Computed values

We ran r²SCAN+rVV10 on r²SCAN geometries on the recoil ejection of S from the surface of S-modified Mo(100) (10.1 S nm⁻² added to the bare surface) (kick along the outward normal to the S atom, which has 4 S-Mo bonds to the surface and is outermost, 0.79 nm² cell at 0 K) (remark: the same calculation in r2SCAN missed its lab check on differences between elements' cohesive energies) and found that its E_removal (neutral S to infinite separation, unrelaxed) is 5.64 eV.
When HF adsorbate on RuSi(110) in the CsCl structure, terminated by both Ru and Si, carrying 14.4 preadsorbed F per nm² (0.97 nm² cell) is calculated with r²SCAN+rVV10//rev-vdW-DF2 (remark: the same calculation in rev-vdW-DF2 missed its lab check on clean surfaces; the surface itself rearranges; the layer rearranges into a lower form than its reference; an adsorbed state may be short-lived; the layer has a lower arrangement that the search missed; the search may have missed a lower arrangement of the layer; may include a further rebuilding of the surface; the layer is metastable), the ΔE_ads (negative for stable adsorption) is -0.51 eV.